Simulation summary

1. a-InGaZnO₄ obtained at a quenching rate of 270 K ps⁻¹, O atom (bonded to 1 In and 3 Zn; 3.98 Å from the defect) at an O vacancy holding one H (charge -1; as H on metal; the missing O was bonded to 2 In, 1 Ga and 1 Zn; nearest metals In at 1.9 Å, Ga at 1.9 Å, Zn at 2.0 Å, In at 2.7 Å and Ga at 3.6 Å): r²SCAN (remark: such values missed their lab check; a learned potential made the glass; it may ionize in a larger cell; metals trap two of the electrons, and in HSE06 such forms are almost never as stable as charge +1) C_Q(¹⁷O) -2.78 MHz, quadrupolar asymmetry parameter ηQ 0.51
2. amorphous mixed oxide of indium, gallium and zinc in the atomic proportions 4:1:1, O atom (bonded to 2 In, 1 Ga and 1 Zn at 2.00 to 2.30 Å), non-defective cell, melt-quench realization 3: r²SCAN (remark: such values missed their lab check; a learned potential made the glass) C_Q(¹⁷O) 1.67 MHz, quadrupolar asymmetry parameter ηQ 0.85
3. amorphous In-Ga-Zn oxide (In:Ga:Zn = 1:2:1), O atom (bonded to 2 In, 1 Ga and 1 Zn; 2.82 Å from the defect) at an O vacancy holding one H (charge +1; as H on metal; the missing O was bonded to 1 In, 2 Ga and 1 Zn; nearest metals Ga at 1.8 Å, In at 2.0 Å, Ga at 2.5 Å, Zn at 2.6 Å and Ga at 3.7 Å): r²SCAN (remark: such values missed their lab check; a learned potential made the glass; the sign means little, as η is near 1) C_Q(¹⁷O) 3.68 MHz, quadrupolar asymmetry parameter ηQ 0.93
4. amorphous Ga₂O₃, O atom (bonded to 3 Ga; 2.94 Å from the defect) at an O vacancy (charge 0; the missing O was bonded to 3 Ga; nearest metals Ga at 1.3 Å, Ga at 1.7 Å, Ga at 3.0 Å, Ga at 3.2 Å and Ga at 3.3 Å): r²SCAN (remark: such values missed their lab check; a learned potential made the glass; includes a lasting rearrangement of the glass) C_Q(¹⁷O) 5.16 MHz, quadrupolar asymmetry parameter ηQ 0.38